* Ba₃FSi in #12: r²SCAN+rVV10 slope of ln(magnetic moment) vs. ln(volume) 0.19, bulk modulus (K) 16.6 GPa
* Mn₉ScZr₂ in #5: r2SCAN meta-GGA slope of ln(magnetic moment) vs. ln(volume) 1.05, bulk modulus (K) 69.7 GPa
* CoGaMo in #107: r2SCAN meta-GGA slope of ln(magnetic moment) vs. ln(volume) 3.56, bulk modulus (K) 189 GPa
* CrNi₂Pd₆ in #69: r2SCAN meta-GGA slope of ln(magnetic moment) vs. ln(volume) 0.97, bulk modulus (K) 174 GPa
* Ge₂O₁₂Y₅ in #12: r2SCAN meta-GGA slope of ln(magnetic moment) vs. ln(volume) 0.14, bulk modulus (K) 166 GPa
* V12AlGe3 in Pmmm: r2SCAN meta-GGA slope of ln(magnetic moment) vs. ln(volume) 8.31, bulk modulus (K) 164 GPa
* AsFeGeO in #26: r2SCAN meta-GGA slope of ln(magnetic moment) vs. ln(volume) 0.47, bulk modulus (K) 69.6 GPa
* NiPt₂Zn in #139: r2SCAN meta-GGA slope of ln(magnetic moment) vs. ln(volume) 0.67, bulk modulus (K) 212 GPa